At the r2SCAN+rVV10 level, Gd2GeBr2 [P-3m1, trigonal] shows a layer strain when freed of 0.0 %, a layer spacing in the crystal of 9.82 Å and a shortest contact between layers of 3.92 Å.
At the r2SCAN+rVV10 level, TaS3 [P2_1/m, monoclinic] shows a layer strain when freed of 0.0 %, a layer spacing in the crystal of 8.76 Å and a shortest contact between layers of 3.65 Å.
At the r2SCAN+rVV10 level, MgBr2 [P-3m1, trigonal] shows a layer strain when freed of 0.0 %, a layer spacing in the crystal of 6.26 Å and a shortest contact between layers of 3.94 Å.
At the r2SCAN+rVV10 level, Sr2AuAl [R3m, rhombohedral] shows a layer strain when freed of 1.0 %, a layer spacing in the crystal of 7.96 Å and a shortest contact between layers of 4.61 Å.
At the r2SCAN+rVV10 level, Ca2NiGe [R3m, rhombohedral] shows a layer strain when freed of 2.0 %, a layer spacing in the crystal of 7.46 Å and a shortest contact between layers of 4.36 Å.
At the r2SCAN+rVV10 level, Pd5SnTe2 [I4/mmm, tetragonal] shows a layer strain when freed of 0.2 %, a layer spacing in the crystal of 9.83 Å and a shortest contact between layers of 3.75 Å.
At the r2SCAN+rVV10 level, Ta3SeI4Br3 [P3m1, trigonal] shows a layer strain when freed of 0.0 %, a layer spacing in the crystal of 6.63 Å and a shortest contact between layers of 3.72 Å.
According to r2SCAN+rVV10, Mg3Si2O5(OH)4 [P31m, trigonal] has a layer strain when freed of 0.3 %, a layer spacing in the crystal of 7.22 Å and a shortest contact between layers of 2.06 Å.
At the r2SCAN+rVV10 level, Sr2CuAg [R3m] shows a layer strain when freed of 0.2 %, a layer spacing in the crystal of 7.70 Å and a shortest contact between layers of 4.49 Å.
According to r2SCAN+rVV10, RhBi2 [C2/m] has a layer strain when freed of 0.0 %, a layer spacing in the crystal of 6.19 Å and a shortest contact between layers of 3.63 Å.
At the r2SCAN+rVV10 level, Sr(BF4)2 [P-3m1, trigonal] shows a layer strain when freed of 2.0 %, a layer spacing in the crystal of 4.71 Å and a shortest contact between layers of 2.90 Å.
According to r2SCAN+rVV10, SnNb4Se8 [C2/m, monoclinic] has a layer strain when freed of 0.0 %, a layer spacing in the crystal of 13.84 Å and a shortest contact between layers of 3.57 Å.
At the r2SCAN+rVV10 level, AlRhCl6 [C2] shows a layer strain when freed of 0.0 %, a layer spacing in the crystal of 5.75 Å and a shortest contact between layers of 3.61 Å.
At the r2SCAN+rVV10 level, Ba2Ni [P6_3mc, hexagonal] shows a layer strain when freed of 0.4 %, a layer spacing in the crystal of 7.30 Å and a shortest contact between layers of 4.74 Å.
At the r2SCAN+rVV10 level, Nb2CS2 [R-3m, rhombohedral] shows a layer strain when freed of -0.2 %, a layer spacing in the crystal of 8.56 Å and a shortest contact between layers of 3.51 Å.
According to r2SCAN+U+rVV10, MgMnBr4 [P2/m, monoclinic] has a layer strain when freed of 0.0 %, a layer spacing in the crystal of 6.26 Å and a shortest contact between layers of 3.92 Å.
According to r2SCAN+rVV10, CaMgBr4 [C2/m] has a layer strain when freed of 0.0 %, a layer spacing in the crystal of 6.27 Å and a shortest contact between layers of 3.86 Å.
At the r2SCAN+rVV10 level, Ba2Cd [I4/mmm, tetragonal] shows a layer strain when freed of -1.8 %, a layer spacing in the crystal of 7.64 Å and a shortest contact between layers of 4.74 Å.
According to r2SCAN+rVV10, Sb3Se4 [R-3m, rhombohedral] has a layer strain when freed of -0.3 %, a layer spacing in the crystal of 12.40 Å and a shortest contact between layers of 3.59 Å.
According to r2SCAN+rVV10, Ta2NiS4 [P-3m1, trigonal] has a layer strain when freed of 0.0 %, a layer spacing in the crystal of 11.99 Å and a shortest contact between layers of 3.55 Å.
At the r2SCAN+rVV10 level, ZrTi2Te6 [P-31m, trigonal] shows a layer strain when freed of -0.3 %, a layer spacing in the crystal of 6.63 Å and a shortest contact between layers of 3.81 Å.
At the r2SCAN+rVV10 level, TiNbS4 [C2/m, monoclinic] shows a layer strain when freed of 0.0 %, a layer spacing in the crystal of 5.84 Å and a shortest contact between layers of 3.45 Å.
According to r2SCAN+rVV10, InGeSe [R-3m, rhombohedral] has a layer strain when freed of 0.0 %, a layer spacing in the crystal of 11.72 Å and a shortest contact between layers of 3.90 Å.
At the r2SCAN+rVV10 level, Bi2TeSe2 [R3m, rhombohedral] shows a layer strain when freed of -0.4 %, a layer spacing in the crystal of 10.02 Å and a shortest contact between layers of 3.81 Å.